First-principles data

formula & symmetry & functional & remark & highest optical phonon frequency at Γ [cm-1] \\
\hline
Au₂Bi₂In₃ & Fmm2 & SevenNet-0 (machine-learned potential) & doubtful: it relaxed to a cell whose proportions differ from the given one's by over 8%; without LO-TO splitting & 94 \\